Calculated properties

SevenNet-0 (machine-learned potential) gives a (010)-oriented PbCdOCl2 surface (P21/c) (thickness t = 18.1 Å) a surface energy γ of 0.13 J/m².
r2SCAN+SOC predicts that the (010) surface of Zr2AlSi2 (C2/c) (5.2 Å film) (remark: doubtful: it includes the strain energy of another functional's geometry) has a surface energy γ of 1.76 J/m².
HSE03 predicts that a (101)-oriented Ga6Sn surface (P4/nbm) (thickness t = 9.4 Å) (remark: doubtful: it includes the strain energy of another functional's geometry) has a surface energy γ of 0.51 J/m².
r2SCAN+SOC predicts that a (110)-oriented PtAgCu2 surface (P4/mmm) (thickness t = 7.9 Å) (remark: doubtful: it includes the strain energy of another functional's geometry) has a surface energy γ of 1.62 J/m².
HSE06 gives a (110)-oriented YbGa surface (Pm-3m) (thickness t = 12.4 Å) (remark: doubtful: it includes the strain energy of another functional's geometry) a surface energy γ of 0.83 J/m².
HISS+SOC predicts that the (110) surface of chalcopyrite GaAlAs2 (I-42d) (14.0 Å film) (remark: doubtful: it includes the strain energy of another functional's geometry) has a surface energy γ of 0.84 J/m².
BLYP predicts that a (100)-oriented PdCu3 surface (I4/mmm) (thickness t = 5.5 Å) (remark: doubtful: it includes the strain energy of another functional's geometry) has a surface energy γ of 1.16 J/m².
SevenNet-0 (machine-learned potential) predicts that a (100)-oriented SrTiNiAs2 surface (I-4m2) (thickness t = 7.9 Å) has a surface energy γ of 0.69 J/m².